Crystal	System	Theory	Remark	Result
ZB gallium monoarsenide	complex of the arsenic vacancy and a carbon atom occupying an arsenic lattice site, charge -1, spin 1/2, about C1 symmetry, nucleus: Ga with 4 As at 2.45 to 2.48 Å, 4.09 Å from the atom with the most spin	HSE06 hybrid DFT	this charge is never the stable one; the isotropic part lacks core polarization	A_iso(⁶⁹Ga) 162 MHz; axial hyperfine coupling constant b of ⁶⁹Ga (with A∥ = a + 2b) 5.93 MHz
beta-gallia	complex of a chlorine atom occupying an oxygen lattice site and a calcium atom occupying a gallium lattice site, charge +2, spin 1, on the Ga site with 4 O at a mean 1.84 Å and the O site with 3 Ga at a mean 1.91 Å, about C1 symmetry, nucleus: O with 3 Ga at 1.89 to 2.04 Å, 5.38 Å from the atom with the most spin	HSE06 hybrid DFT	-	PAW-sphere p spin population of the atom 0.468 electrons